Calculated properties

* BaSr2CaMg4Co4Ge8 (space group I4/mmm): r2SCAN heat of formation -0.15 eV atom⁻¹
* AgAlCuLu (space group F-43m): r2SCAN heat of formation -0.32 eV atom⁻¹
* CeCuPb (space group P6_3/mmc): SevenNet-0 (machine-learned potential) heat of formation -0.27 eV atom⁻¹
* Ta3PdPt2 (space group P4/mmm): MACE-MPA-0 (machine-learned potential) heat of formation -0.54 eV atom⁻¹